DFT results

We ran ωB97M-V/C-PCM//B3LYP-D4 on the wet-etch step in which aqueous HF₂⁻ breaks the Si-N bond of the SiCN cluster model Si(OH)₃-NHCH₃ (1 M etchant, 3 more waters treated explicitly, associative channel) (remark: this method missed its lab check; the change with temperature is unreliable; ωB97M-V's Si-N barriers are far below those from measured etch rates) and found that its log10 of the Eyring rate per bond in s⁻¹ (80 °C, 1 mol/L of etchant) is 6.9.

When the decomposition CH₃CH₂CH₃* → CH₃CH₂CH₂* + H* over Ni-terminated δ-Ni₂Si(100), indexed with b < a < c is calculated with RPBE//rev-vdW-DF2 (remark: not checked against measurements), the reaction energy (each species adsorbed separately) is 0.47 eV.